We ran PET-OMAD-S (machine-learned potential) on the (11-20) surface plane of LiCsS (P6₃/mmc, No. 194) (4.3 Å film) and found that its specific surface energy is 0.30 J/m².

We ran GGA-PBE on the (010) surface of TiO2-II (Pbcn) (8.4 Å film) and found that its specific surface energy is 0.80 J/m². Experiment gives TiO2 (rutile, P42/mnm) a mean surface energy of 2.2 J/m² (surface enthalpy).

When the (11-20) surface plane of GaTlPAs (P3m1, No. 156) (6.1 Å film) is calculated with PET-OMAD-S (machine-learned potential), the specific surface energy is 0.43 J/m².

We ran PET-OMAD-S (machine-learned potential) on the (0001) surface plane of gray antimony (Sb) (11.1 Å film) and found that its specific surface energy is 0.28 J/m².

When the (110) surface plane of zinc-blende InSb (9.2 Å film) is calculated with GGA-PBE, the specific surface energy is 0.38 J/m².

We ran GGA-PBE on the (001) surface plane of WHfO₄ (P2₁, No. 4) (10.3 Å film) (remark: doubtful: it includes the strain energy of another functional's geometry) and found that its specific surface energy is 2.04 J/m².

We ran DFT-LDA on the (11-20) surface of CuZn (R-3m) (7.8 Å film) and found that its specific surface energy is 1.62 J/m².

When the (10-11) surface plane of Ba₂P (R-3m, No. 166) (3.9 Å film) is calculated with WC (remark: doubtful: it includes the strain energy of another functional's geometry), the specific surface energy is 0.42 J/m².

When the (001) surface plane of MgSiO₃ (C2/m, No. 12) (16.5 Å film) is calculated with SevenNet-0 (machine-learned potential), the specific surface energy is 1.43 J/m².

When the (010) surface plane of alumotantite (TaAlO₄) (16.9 Å film) is calculated with MACE-MPA-0 (machine-learned potential), the specific surface energy is 1.06 J/m².

We ran PET-OMat-S (machine-learned potential) on the (0001) surface plane of K₃P (P6₃/mmc, No. 194) (19.4 Å film) and found that its specific surface energy is 0.19 J/m².

We ran MACE-MPA-0+D3(BJ) (machine-learned potential) on the (100) surface plane of GaScO₃ (C2/m, No. 12) (12.5 Å film) and found that its specific surface energy is 0.83 J/m².

We ran r²SCAN on the (001) surface plane of fcc Ag (10.1 Å film) and found that its specific surface energy is 0.99 J/m². Experiment gives Ag (Fm-3m) a mean surface energy of 1.14 J/m² (crystal-vapour).

When the (11-20) surface plane of AlScN₂ (P3m1, No. 156) (8.3 Å film) is calculated with GGA-PBE (remark: doubtful: it includes the strain energy of another functional's geometry), the specific surface energy is 1.52 J/m².

When the (0001) surface plane of Mo₃NaSe₃ (P6₃/m, No. 176) (11.3 Å film) is calculated with PET-OMAD-S (machine-learned potential), the specific surface energy is 1.03 J/m².

When the (11-20) surface of Hf2Zr2C3N (R-3m) (6.5 Å film) is calculated with r2SCAN+rVV10 (remark: doubtful: it includes the strain energy of another functional's geometry), the specific surface energy is 3.69 J/m².

We ran r²SCAN on the (100) surface plane of CrWSi₄ (C2/m, No. 12) (11.5 Å film) (remark: doubtful) and found that its specific surface energy is 2.50 J/m².

When the (110) surface plane of NbYBa₂O₆ (Fm-3m, No. 225) (6.0 Å film) is calculated with SevenNet-0 (machine-learned potential), the specific surface energy is 1.07 J/m².

We ran r²SCAN on the (101) surface of C16 Zr2Ni (I4/mcm) (10.2 Å film) (remark: doubtful: it includes the strain energy of another functional's geometry) and found that its specific surface energy is 1.86 J/m².

We ran GGA-PBEsol on the (001) surface plane of AgP₂ (P2₁/c, No. 14) (3.6 Å film) and found that its specific surface energy is 0.81 J/m².

We ran r²SCAN on the (110) surface plane of TiGeSi (F222, No. 22) (4.2 Å film) (remark: doubtful: it includes the strain energy of another functional's geometry) and found that its specific surface energy is 1.73 J/m².

We ran PET-OMat-S (machine-learned potential) on the (101) surface plane of CuAl2-type FeZr₂ (6.3 Å film) and found that its specific surface energy is 1.64 J/m².

We ran GGA-PBEsol on the (10-10) surface plane of AlNi (R-3m, No. 166) (3.9 Å film) and found that its specific surface energy is 1.81 J/m².

We ran MACE-MPA-0 (machine-learned potential) on the (100) surface plane of theta-Al₂O₃ (11.5 Å film) and found that its specific surface energy is 0.63 J/m². In experiments on Al2O3 (phase not stated), the mean surface energy is 0.905 J/m² (polycrystal).

We ran SevenNet-l3i5 (machine-learned potential) on the (100) surface plane of GeSiO₄ (Pmn2₁, No. 31) (6.9 Å film) and found that its specific surface energy is 2.11 J/m².

We ran AM05 on the (110) surface plane of AlTi (Pmmm, No. 47) (7.1 Å film) (remark: doubtful: it includes the strain energy of another functional's geometry) and found that its specific surface energy is 1.69 J/m².

We ran DFT-LDA on the (001) surface plane of rock-salt AlN (10.1 Å film) and found that its specific surface energy is 1.67 J/m².

We ran spline MEAM (force field) on the (111) surface of Mo (Im-3m) (4.5 Å film) and found that its specific surface energy is 3.23 J/m². Measurements on Mo (Im-3m) find a mean surface energy of 1.96 J/m² (solid-vapor, at the melting point).

We ran SCAN on the (110) surface plane of B1 CsI (13.5 Å film) (remark: doubtful: it includes the strain energy of another functional's geometry) and found that its specific surface energy is 0.17 J/m².

We ran SevenNet-l3i5 (machine-learned potential) on the (11-20) surface of CdZnTe2 (P3m1) (6.7 Å film) and found that its specific surface energy is 0.16 J/m².

When the (001) surface plane of rock-salt LiCl (Fm-3m, No. 225) (7.6 Å film) is calculated with PET-MAD-S 1.6 (machine-learned potential), the specific surface energy is 0.19 J/m².

When the (11-20) surface of In3PAsSb (P3m1) (6.5 Å film) is calculated with PBE+D3(BJ) (remark: doubtful: it includes the strain energy of another functional's geometry), the specific surface energy is 0.62 J/m².